First-principles data

Crystal  Symmetry  System  Method  Remark  Vacuum work function [eV]
GdPdSb  -  (10-10)-oriented slab, around 8 angstroms thick, outermost palladium swapped out for gold  HSE06  -  4.7
orthorhombic RuFeSi(100) slab  Cmcm, No. 63  d_slab = 3.8 Å  LDA  doubtful  5.2
VGeO4  I41md  (110) surface, 4.4 Å film  WC  -  5.3
orthorhombic Nb2W2Mo(010) slab  Fmm2, No. 42  d_slab = 9.0 Å  rev-vdW-DF2  -  4.8
Mg2CoSn  P63/mmc  (11-20) surface, 8.8 Å film  r2SCAN  -  4.2
Ta2NbP  -  (010)-oriented slab, ~14 Å thick, indexed on the ordered crystal's axes  HSE06  -  4.5
Hf2IrCo2  P4/mbm  (100) surface, 9.9 Å film  PBEsol+SOC  doubtful: the run may have ended in a false, metastable or unconverged electronic or spin state  3.7
trigonal Rh7Co2(0001) slab  P-31m, No. 162  d_slab = 12.8 Å  PBEsol  not the ground state  5.2
Hf3TiP4  -  (11-20)-oriented slab, around 7 angstroms thick, outermost phosphorus swapped out for arsenic  PBEsol  -  4.2
rhombohedral GeSi3C(11-20) slab  R-3m, No. 166  d_slab = 3.6 Å  r2SCAN  -  4.3
YInBi2  -  (110)-oriented slab, roughly 9 angstroms thick  LDA  -  4.1
trigonal SrOs2O6(10-11) slab  P-31m, No. 162  d_slab = 13.6 Å  PBEsol  -  4.1
monoclinic ZrGa2Al3(001) slab  C2/c, No. 15  d_slab = 7.8 Å  LDA  -  4.1
monoclinic Au3GaSn(010) slab  P21/m, No. 11  d_slab = 6.3 Å  r2SCAN+SOC  -  4.6
monoclinic Y6As5Bi(010) slab  C2/m, No. 12  d_slab = 12.4 Å  PBEsol  -  3.7
Zn4Al  -  (10-11)-oriented slab, approx. thickness: 10 Å, orientation: {733} (parent cubic basis), substitution: Cd for outermost Zn  PBEsol  -  4.3
tetragonal Fe2Ir3Zn(101) slab  P4/mmm, No. 123  d_slab = 10.4 Å  r2SCAN  doubtful  4.5
Nb2Ni2GeSi  Pmc21  (110) surface, 9.8 Å film  OFR2  -  3.6
Sc5Ir4Pd  P4/mmm  (110) surface, 6.7 Å film  r2SCAN  -  4.1
hexagonal Ti4GeC2Bi(11-20) slab  P-6m2, No. 187  d_slab = 4.7 Å  vdW-DF2  -  4.2
monoclinic Pd2Au6Al(110) slab  C2/m, No. 12  d_slab = 5.8 Å  HSE12s  doubtful  4.7
K2PtSb2  Cmcm  (100) surface, 10.3 Å film  LDA  -  2.9
Pd6AgZn2  Fmmm  (010) surface, 10.9 Å film  HSE06  -  4.8
tetragonal Hf2RuSi2(100) slab  P4/mbm, No. 127  d_slab = 12.5 Å  r2SCAN+SOC  -  4.2